First-principles data

r2SCAN run on ZrO2:Mg (Pca2₁, 3.12% cation-site substitution, 1.56% of O sites vacant for charge balance), Zr31MgO63 SQS (one configuration), (111) film, in-plane strain +1% biaxial, single domain, long axis labelled 1, polarization axis labelled 3 with its sense taken from the fluorite parent (remark: not checked against measurements) finished: stiffness tensor element c11 = 291 GPa, stiffness tensor element c22 = 364 GPa, stiffness tensor element c33 = 370 GPa, stiffness tensor element c23 = 116 GPa, stiffness tensor element c13 = 81 GPa, stiffness tensor element c12 = 105 GPa
LDA run on Hf0.5Zr0.5O2:Lu (Pca2₁, 18.8% cation-site substitution, 4.69% of O sites vacant for charge balance), zero stress, single Hf13Zr13Lu6O61 SQS, single domain, axis 1 ∥ long axis, axis 3 ∥ P (fluorite reference) (remark: not checked against measurements; the polar phase is strongly distorted) finished: stiffness tensor element c11 = 360 GPa, stiffness tensor element c22 = 398 GPa, stiffness tensor element c33 = 397 GPa, stiffness tensor element c23 = 143 GPa, stiffness tensor element c13 = 130 GPa, stiffness tensor element c12 = 148 GPa
PBEsol run on polar orthorhombic Hf0.5Zr0.5O2 (space group Pca2₁), Hf16Zr16O64 SQS (one configuration), (001) film, in-plane strain -1% biaxial, single domain, long axis labelled 1, polarization axis labelled 3 with its sense taken from the fluorite parent (remark: not checked against measurements) finished: stiffness tensor element c11 = 419 GPa, stiffness tensor element c22 = 394 GPa, stiffness tensor element c33 = 393 GPa, stiffness tensor element c23 = 139 GPa, stiffness tensor element c13 = 131 GPa, stiffness tensor element c12 = 176 GPa
PBEsol run on wurtzite AlN with Mg on 12.5% of the cation sites and Hf on 12.5% of the cation sites, with the dopants filling adjacent basal planes in turn, stress-free, Al36Mg6Hf6N48 cell, single domain (remark: not checked against measurements) finished: stiffness tensor element c11 = 315 GPa, stiffness tensor element c12 = 119 GPa, stiffness tensor element c13 = 111 GPa, stiffness tensor element c33 = 295 GPa, stiffness tensor element c44 = 74 GPa
LDA run on wz-Al0.75Sc0.25N with a cation-site Y concentration of 8.33%, single-domain (0001) epitaxial film, +3% biaxial strain, alloy modeled by one Al32Sc12Y4N48 SQS (remark: not checked against measurements) finished: stiffness tensor element c11 = 270 GPa, stiffness tensor element c12 = 138 GPa, stiffness tensor element c13 = 134 GPa, stiffness tensor element c33 = 143 GPa, stiffness tensor element c44 = 116 GPa
r2SCAN run on ZrO2:Gd (Pca2₁, 6.25% cation-site substitution, 1.56% of O sites vacant for charge balance), Zr30Gd2O63 SQS (one configuration), (001) film, in-plane strain +1% biaxial, single domain, long axis labelled 1, polarization axis labelled 3 with its sense taken from the fluorite parent (remark: not checked against measurements) finished: stiffness tensor element c11 = 291 GPa, stiffness tensor element c22 = 362 GPa, stiffness tensor element c33 = 365 GPa, stiffness tensor element c23 = 121 GPa, stiffness tensor element c13 = 93 GPa, stiffness tensor element c12 = 105 GPa
LDA run on wurtzite AlN with 16.7% Be and 16.7% Sn on the cation sublattice, 0 GPa, Al32Be8Sn8N48 quasirandom supercell, single configuration, one polar domain (remark: not checked against measurements) finished: stiffness tensor element c11 = 352 GPa, stiffness tensor element c12 = 130 GPa, stiffness tensor element c13 = 108 GPa, stiffness tensor element c33 = 340 GPa, stiffness tensor element c44 = 99 GPa
r2SCAN run on wurtzite Al0.83Sc0.17N with Y on 8.33% of the cation sites, stress-free, one quasi-random Al36Sc8Y4N48 cell, single domain (remark: not checked against measurements) finished: stiffness tensor element c11 = 309 GPa, stiffness tensor element c12 = 146 GPa, stiffness tensor element c13 = 124 GPa, stiffness tensor element c33 = 251 GPa, stiffness tensor element c44 = 99 GPa
r2SCAN+rVV10 run on wurtzite AlN with La on 8.33% of the cation sites, (0001) film at -1% biaxial strain, one quasi-random Al44La4N48 cell, single domain (remark: not checked against measurements) finished: stiffness tensor element c11 = 351 GPa, stiffness tensor element c12 = 150 GPa, stiffness tensor element c13 = 111 GPa, stiffness tensor element c33 = 358 GPa, stiffness tensor element c44 = 94 GPa
PBEsol run on Hf0.5Zr0.5O2:Gd (Pca2₁, 6.25% cation-site substitution, 1.56% of O sites vacant for charge balance), Hf15Zr15Gd2O63 SQS (one configuration), (111) film, in-plane strain +1% biaxial, single domain, long axis labelled 1, polarization axis labelled 3 with its sense taken from the fluorite parent (remark: not checked against measurements) finished: stiffness tensor element c11 = 330 GPa, stiffness tensor element c22 = 360 GPa, stiffness tensor element c33 = 357 GPa, stiffness tensor element c23 = 118 GPa, stiffness tensor element c13 = 101 GPa, stiffness tensor element c12 = 128 GPa
LDA run on wurtzite Al0.75Sc0.25N co-doped with 4.17% C and 4.17% O on the anion sublattice, 0 GPa, Al36Sc12C2N44O2 quasirandom supercell, single configuration, one polar domain (remark: not checked against measurements) finished: stiffness tensor element c11 = 326 GPa, stiffness tensor element c12 = 163 GPa, stiffness tensor element c13 = 133 GPa, stiffness tensor element c33 = 216 GPa, stiffness tensor element c44 = 107 GPa
PBEsol run on Ca,W-codoped polar orthorhombic Hf0.5Zr0.5O2 (Pca2₁) with 6.25% Ca and 6.25% W on the cation sites, zero stress, single Hf14Zr14Ca2W2O64 SQS, single domain, axis 1 ∥ long axis, axis 3 ∥ P (fluorite reference) (remark: not checked against measurements) finished: stiffness tensor element c11 = 338 GPa, stiffness tensor element c22 = 361 GPa, stiffness tensor element c33 = 353 GPa, stiffness tensor element c23 = 121 GPa, stiffness tensor element c13 = 105 GPa, stiffness tensor element c12 = 132 GPa
PBEsol run on wz-AlN with a cation-site In concentration of 50%, 0 GPa, Al24In24N48 quasirandom supercell, single configuration, one polar domain (remark: not checked against measurements) finished: stiffness tensor element c11 = 279 GPa, stiffness tensor element c12 = 120 GPa, stiffness tensor element c13 = 99 GPa, stiffness tensor element c33 = 287 GPa, stiffness tensor element c44 = 71 GPa
LDA run on wz-GaN with a cation-site La concentration of 8.33%, 0 GPa, Ga44La4N48 quasirandom supercell, single configuration, one polar domain (remark: not checked against measurements) finished: stiffness tensor element c11 = 306 GPa, stiffness tensor element c12 = 134 GPa, stiffness tensor element c13 = 108 GPa, stiffness tensor element c33 = 339 GPa, stiffness tensor element c44 = 79 GPa
r2SCAN run on wz-GaN with a cation-site La concentration of 8.33%, single-domain (0001) epitaxial film, +3% biaxial strain, alloy modeled by one Ga44La4N48 SQS (remark: not checked against measurements) finished: stiffness tensor element c11 = 257 GPa, stiffness tensor element c12 = 88 GPa, stiffness tensor element c13 = 87 GPa, stiffness tensor element c33 = 294 GPa, stiffness tensor element c44 = 86 GPa
LDA run on Mg,O-codoped wurtzite Al0.75Sc0.25N with 4.17% of the cation sites occupied by Mg and 4.17% of the anion sites by O, 0 GPa, Al34Sc12Mg2N46O2 quasirandom supercell, single configuration, one polar domain (remark: not checked against measurements) finished: stiffness tensor element c11 = 316 GPa, stiffness tensor element c12 = 153 GPa, stiffness tensor element c13 = 135 GPa, stiffness tensor element c33 = 217 GPa, stiffness tensor element c44 = 100 GPa
r2SCAN run on ZrO2:Ba (Pca2₁, 6.25% cation-site substitution, 3.12% of O sites vacant for charge balance), Zr30Ba2O62 SQS (one configuration), (001) film, in-plane strain +2% biaxial, single domain, long axis labelled 1, polarization axis labelled 3 with its sense taken from the fluorite parent (remark: not checked against measurements) finished: stiffness tensor element c11 = 178 GPa, stiffness tensor element c22 = 258 GPa, stiffness tensor element c33 = 296 GPa, stiffness tensor element c23 = 72 GPa, stiffness tensor element c13 = 48 GPa, stiffness tensor element c12 = 31 GPa
HSE06 run on wurtzite Al0.67Sc0.33N with Ca on 8.33% of the cation sites and O on 8.33% of the anion sites, stress-free, one quasi-random Al28Sc16Ca4N44O4 cell, single domain (remark: not checked against measurements) finished: stiffness tensor element c11 = 271 GPa, stiffness tensor element c12 = 143 GPa, stiffness tensor element c13 = 127 GPa, stiffness tensor element c33 = 197 GPa, stiffness tensor element c44 = 93 GPa
r2SCAN+rVV10 run on wz-ZnO with La and compensating vacancies on 4.17% and 2.08% of the cation lattice sites, respectively, 0 GPa, Zn45La2O48 quasirandom supercell, single configuration, one polar domain (remark: not checked against measurements) finished: stiffness tensor element c11 = 178 GPa, stiffness tensor element c12 = 110 GPa, stiffness tensor element c13 = 96 GPa, stiffness tensor element c33 = 193 GPa, stiffness tensor element c44 = 33 GPa
HSE06 run on Pca2_1 HfO2:Al with 6.25% Al on the cation sublattice and 1.56% compensating plus 1.56% uncompensated V_O on the O sublattice, zero stress, single Hf30Al2O62 SQS, single domain, axis 1 ∥ long axis, axis 3 ∥ P (fluorite reference) (remark: not checked against measurements) finished: stiffness tensor element c11 = 326 GPa, stiffness tensor element c22 = 396 GPa, stiffness tensor element c33 = 400 GPa, stiffness tensor element c23 = 129 GPa, stiffness tensor element c13 = 91 GPa, stiffness tensor element c12 = 124 GPa
r2SCAN run on Si-substituted polar orthorhombic ZrO2 (6.25% of cation sites) with plane-by-plane dopant filling of adjacent cation planes normal to the Pca2_1 c axis, mechanically free, Zr30Si2O64 cell, monodomain, long axis as 1, polarization as 3, sign of P taken from the fluorite reference (remark: not checked against measurements) finished: stiffness tensor element c11 = 263 GPa, stiffness tensor element c22 = 364 GPa, stiffness tensor element c33 = 353 GPa, stiffness tensor element c23 = 122 GPa, stiffness tensor element c13 = 77 GPa, stiffness tensor element c12 = 109 GPa
PBEsol run on wurtzite GaN with Ca on 16.7% of the cation sites and Ti on 16.7% of the cation sites, (0001) film at 0% biaxial strain, one quasi-random Ga32Ca8Ti8N48 cell, single domain (remark: not checked against measurements) finished: stiffness tensor element c11 = 249 GPa, stiffness tensor element c12 = 123 GPa, stiffness tensor element c13 = 106 GPa, stiffness tensor element c33 = 228 GPa, stiffness tensor element c44 = 64 GPa
PBEsol run on wz-GaN with a cation-site Sc concentration of 41.7%, single-domain (0001) epitaxial film, -3% biaxial strain, alloy modeled by one Ga28Sc20N48 SQS (remark: not checked against measurements) finished: stiffness tensor element c11 = 282 GPa, stiffness tensor element c12 = 153 GPa, stiffness tensor element c13 = 132 GPa, stiffness tensor element c33 = 271 GPa, stiffness tensor element c44 = 53 GPa
HSE06 run on wz-Al0.83Sc0.17N with a cation-site La concentration of 8.33%, 0 GPa, Al36Sc8La4N48 quasirandom supercell, single configuration, one polar domain (remark: not checked against measurements) finished: stiffness tensor element c11 = 288 GPa, stiffness tensor element c12 = 141 GPa, stiffness tensor element c13 = 116 GPa, stiffness tensor element c33 = 253 GPa, stiffness tensor element c44 = 87 GPa